First-principles data

Formula & System & Method & Remark & Result \\
\hline
gas-phase reaction ZrMe4 + NH3 → ZrMe3(NH2) + CH4 & - & transition-state theory on r²SCAN-D4//PBE0-D3(BJ) & not checked against measurements; the barrier from the reactants' complex may be much higher & log10 of the rate per molecule in s⁻¹ under 100 Pa of the co-reactant (200 °C) 0.6; log10 of the rate per molecule in s⁻¹ under 100 Pa of the co-reactant (300 °C) 1.1; log10 of the rate per molecule in s⁻¹ under 100 Pa of the co-reactant (400 °C) 1.5 \\
gas-phase reaction Si(NMe2)4 + HF → SiF(NMe2)3 + HNMe2 & - & transition-state theory on ωB97M(2)//PBE0-D3(BJ) & not checked against measurements; the barrier from the reactants' complex may be much higher & log10 of the rate per molecule in s⁻¹ under 100 Pa of the co-reactant (200 °C) -1.3; log10 of the rate per molecule in s⁻¹ under 100 Pa of the co-reactant (300 °C) -0.7; log10 of the rate per molecule in s⁻¹ under 100 Pa of the co-reactant (400 °C) -0.2 \\
the gas-phase reaction RuBr3 + NH3 → RuBr2(NH2) + HBr & - & transition-state theory on PBE0-D3(BJ) & not checked against measurements; the saddle lies below the separated products; a ground state's spin is unsure; the products need a change of spin; the barrier from the reactants' complex may be much higher & log10 of the rate per molecule in s⁻¹ under 100 Pa of the co-reactant (200 °C) -3.0; log10 of the rate per molecule in s⁻¹ under 100 Pa of the co-reactant (300 °C) -1.9; log10 of the rate per molecule in s⁻¹ under 100 Pa of the co-reactant (400 °C) -1.1 \\
gas-phase reaction Ru(Me-amd)2(CO)2 + NH3 → Ru(NH2)(Me-amd)(CO)2 + HMe-amd & Me-amd: N,N'-dimethylacetamidinato & transition-state theory on CCSD(T)//PBE0-D3(BJ) & not checked against measurements; the saddle lies below the separated products; the reactants first form a complex; the barrier from the reactants' complex may be much higher & log10 of the rate per molecule in s⁻¹ under 100 Pa of the co-reactant (200 °C) -4.9; log10 of the rate per molecule in s⁻¹ under 100 Pa of the co-reactant (300 °C) -2.3; log10 of the rate per molecule in s⁻¹ under 100 Pa of the co-reactant (400 °C) -0.5 \\
the gas-phase reaction InMe2Cl + NH3 → InMeCl(NH2) + CH4 & - & transition-state theory on PBE0-D3(BJ) & not checked against measurements; the barrier from the reactants' complex may be much higher & log10 of the rate per molecule in s⁻¹ under 100 Pa of the co-reactant (200 °C) -6.0; log10 of the rate per molecule in s⁻¹ under 100 Pa of the co-reactant (300 °C) -4.4; log10 of the rate per molecule in s⁻¹ under 100 Pa of the co-reactant (400 °C) -3.3 \\
gas-phase reaction SiHMe3 + NH3 → SiMe3(NH2) + H2 & - & transition-state theory on ωB97M(2)//PBE0-D3(BJ) & not checked against measurements; the barrier from the reactants' complex may be much higher & log10 of the rate per molecule in s⁻¹ under 100 Pa of the co-reactant (200 °C) -17.5; log10 of the rate per molecule in s⁻¹ under 100 Pa of the co-reactant (300 °C) -14.0; log10 of the rate per molecule in s⁻¹ under 100 Pa of the co-reactant (400 °C) -11.4 \\
gas-phase reaction AlMeCl2 + HF → AlMeFCl + HCl & - & transition-state theory on PBE0-D3(BJ) & not checked against measurements; the saddle lies below the separated products; the reactants first form a complex; the barrier from the reactants' complex may be much higher; at the collision or kT/h limit & log10 of the rate per molecule in s⁻¹ under 100 Pa of the co-reactant (200 °C) 7.0 \\
the gas-phase reaction SiHCl3 + H2O → SiCl3(OH) + H2 & - & transition-state theory on ωB97M(2)//PBE0-D3(BJ) & not checked against measurements; the barrier from the reactants' complex may be much higher & log10 of the rate per molecule in s⁻¹ under 100 Pa of the co-reactant (200 °C) -13.7; log10 of the rate per molecule in s⁻¹ under 100 Pa of the co-reactant (300 °C) -10.8; log10 of the rate per molecule in s⁻¹ under 100 Pa of the co-reactant (400 °C) -8.8 \\
the gas-phase reaction Ta(NMe2)5 + H2O → Ta(NMe2)4(OH) + HNMe2 & - & transition-state theory on ωB97M(2)//PBE0-D3(BJ) & not checked against measurements; the reactants first form a complex; the barrier from the reactants' complex may be much higher & log10 of the rate per molecule in s⁻¹ under 100 Pa of the co-reactant (200 °C) 3.1; log10 of the rate per molecule in s⁻¹ under 100 Pa of the co-reactant (300 °C) 2.8; log10 of the rate per molecule in s⁻¹ under 100 Pa of the co-reactant (400 °C) 2.7 \\
gas-phase reaction Bi(OEt)3 + H2O → Bi(OH)(OEt)2 + EtOH & - & transition-state theory on CCSD(T)//PBE0-D3(BJ) & not checked against measurements; the barrier from the reactants' complex may be much higher & log10 of the rate per molecule in s⁻¹ under 100 Pa of the co-reactant (200 °C) -0.8; log10 of the rate per molecule in s⁻¹ under 100 Pa of the co-reactant (300 °C) -0.4; log10 of the rate per molecule in s⁻¹ under 100 Pa of the co-reactant (400 °C) -0.1 \\
the gas-phase reaction Ru(acac)3 + NH3 → Ru(NH2)(acac)2 + Hacac & acac: acetylacetonato & transition-state theory on ωB97M(2)//PBE0-D3(BJ) & not checked against measurements; the saddle lies below the separated products; a lower saddle may have been missed; the barrier from the reactants' complex may be much higher & log10 of the rate per molecule in s⁻¹ under 100 Pa of the co-reactant (200 °C) -9.9; log10 of the rate per molecule in s⁻¹ under 100 Pa of the co-reactant (300 °C) -7.7; log10 of the rate per molecule in s⁻¹ under 100 Pa of the co-reactant (400 °C) -6.2 \\
gas-phase reaction WOCl4 + H2 → W(O)HCl3 + HCl & - & transition-state theory on PBE0-D3(BJ) & not checked against measurements & log10 of the rate per molecule in s⁻¹ under 100 Pa of the co-reactant (200 °C) -11.6; log10 of the rate per molecule in s⁻¹ under 100 Pa of the co-reactant (300 °C) -8.8; log10 of the rate per molecule in s⁻¹ under 100 Pa of the co-reactant (400 °C) -6.9 \\
the gas-phase reaction ZnBr2 + HF → ZnFBr + HBr & - & transition-state theory on CCSD(T)//PBE0-D3(BJ) & not checked against measurements; the saddle lies below the separated products; the barrier from the reactants' complex may be much higher & log10 of the rate per molecule in s⁻¹ under 100 Pa of the co-reactant (200 °C) -1.4; log10 of the rate per molecule in s⁻¹ under 100 Pa of the co-reactant (300 °C) -0.4; log10 of the rate per molecule in s⁻¹ under 100 Pa of the co-reactant (400 °C) 0.3 \\
gas-phase reaction Rh(Me-amd)3 + NH3 → Rh(NH2)(Me-amd)2 + HMe-amd & Me-amd: N,N'-dimethylacetamidinato & transition-state theory on PBE0-D3(BJ) & not checked against measurements; the saddle lies below the separated products; the reactants first form a complex; the barrier from the reactants' complex may be much higher & log10 of the rate per molecule in s⁻¹ under 100 Pa of the co-reactant (200 °C) -4.5; log10 of the rate per molecule in s⁻¹ under 100 Pa of the co-reactant (300 °C) -2.1; log10 of the rate per molecule in s⁻¹ under 100 Pa of the co-reactant (400 °C) -0.4 \\
gas-phase reaction Sn(OiPr)4 + NH3 → Sn(NH2)(OiPr)3 + iPrOH & - & transition-state theory on PBE0-D3(BJ) & not checked against measurements; the saddle lies below the separated products; the barrier from the reactants' complex may be much higher & log10 of the rate per molecule in s⁻¹ under 100 Pa of the co-reactant (200 °C) 1.5; log10 of the rate per molecule in s⁻¹ under 100 Pa of the co-reactant (300 °C) 1.7; log10 of the rate per molecule in s⁻¹ under 100 Pa of the co-reactant (400 °C) 1.8 \\
gas-phase reaction Sr(C5Me5)2 + HF → Sr(C5Me5)F + C5Me5H & - & transition-state theory on PBE0-D3(BJ) & not checked against measurements; the saddle lies below the separated products; the reactants first form a complex; the barrier from the reactants' complex may be much higher & log10 of the rate per molecule in s⁻¹ under 100 Pa of the co-reactant (400 °C) 6.8 \\